DFT results

Compound & Space group & Functional & Remark & Energy relative to the composition-weighted average of TaSe$_{2}$ and NbSe$_{2}$ in their P$\bar{3}$m1 forms [meV/atom] \\
\hline
ordered Ta$_{0.75}$Nb$_{0.25}$Se$_{2}$ & P$\bar{3}$m1, no. 164 & r²SCAN & doubtful: it includes the strain energy of another functional's geometry & -2.280 \\